yttrium-doped zinc blende AlN, 50 at.% on the cation sublattice, stress-free, one quasi-random Al24Y24N48 cell
functional: LDA
remark: not checked against measurements
unit-cell edge length a: 4.749 Å

Zn-Ta co-doped h-BN-like GaN (4.17% Zn, 2.08% Ta of cation sites), constrained to be planar, stress-free, one quasi-random Ga45Zn2TaN48 cell
functional: LDA
remark: not checked against measurements
unit-cell edge length a: 3.285 Å
c: 4.686 Å

Ce-alloyed anatase TiO₂ with 3 Ce on the Ti sublattice per 8 formula units, one quasi-random cell, stress-free, space group P1, the ideal anatase cell's axes a ≤ b
functional: PBEsol
remark: not checked against measurements; the anatase cell is probably only metastable; the anatase cell is partly reconstructed; functionals give different forms of the anatase cell
unit-cell edge length a: 3.982 Å
lattice parameter b: 4.001 Å
lattice constant c: 10.295 Å
volume per formula unit: 40.98 Å³
max. cell-angle deviation from 90°: 2.1 degrees

TiO₂ anatase, (112) film at +2% biaxial strain, space group C2/c, the ideal anatase cell's axes a ≤ b
functional: r2SCAN+rVV10
remark: not checked against measurements
unit-cell edge length a: 3.786 Å
lattice parameter b: 3.786 Å
lattice constant c: 9.640 Å
volume per formula unit: 34.50 Å³
max. cell-angle deviation from 90°: 2.0 degrees

anatase cell of 8 TiO₂ units with lutetium replacing 1 of the titanium atoms and 1 H in the interstices, lowest arrangement found, stress-free, space group Cm, the ideal anatase cell's axes a ≤ b
functional: LDA
remark: not checked against measurements
unit-cell edge length a: 3.750 Å
lattice parameter b: 3.772 Å
lattice constant c: 9.811 Å
volume per formula unit: 34.69 Å³
max. cell-angle deviation from 90°: 0.3 degrees

P6_3mc ZnO, (0001) film at -1% biaxial strain
functional: LDA
remark: not checked against measurements
unit-cell edge length a: 3.156 Å
c: 5.206 Å

tetragonal Nb₃Ru₅B₂ (P4/mbm)
functional: r²SCAN
lattice parameter along the a axis: 9.407 Å
lattice constant c: 3.000 Å

B1-MgO/B1-BeO (001) superlattice, 4 and 2 cation planes in turn, stress-free, space group Pmn21, pseudocubic axes a ≤ b
functional: r2SCAN+rVV10
remark: not checked against measurements; the rock-salt cell is probably only metastable
unit-cell edge length a: 4.240 Å
lattice parameter b: 4.240 Å
lattice constant c: 3.781 Å
volume per formula unit: 16.98 Å³
max. cell-angle deviation from 90°: 2.1 degrees

wurtzite GaN with Er on 33.3% of the cation sites, stress-free, one quasi-random Ga32Er16N48 cell
functional: r²SCAN
remark: not checked against measurements
unit-cell edge length a: 3.390 Å
c: 5.306 Å

orthorhombic La₂CuGe₆ (Amm2), axes b < a < c
functional: r²SCAN
lattice parameter along the a axis: 4.244 Å
lattice parameter b: 4.110 Å
lattice constant c: 22.186 Å

perovskite SrTiO3 with 4 Ba for Sr in 8 formula units, one quasi-random cell, (001) film clamped to the lattice of LaNiO3, space group P42mc, pseudocubic axes a ≤ b
functional: r2SCAN+rVV10
remark: not checked against measurements; functionals give different forms of the perovskite cell; for one orientation of the dopants
unit-cell edge length a: 3.806 Å
lattice parameter b: 3.806 Å
lattice constant c: 4.239 Å
volume per formula unit: 61.40 Å³
average cation–anion–cation bond angle between linked octahedra: 167.3 degrees

wurtzite AlN with Be on 8.33% of the cation sites and O on 8.33% of the anion sites, stress-free, one quasi-random Al44Be4N44O4 cell
functional: r²SCAN
remark: not checked against measurements
unit-cell edge length a: 3.095 Å
c: 4.935 Å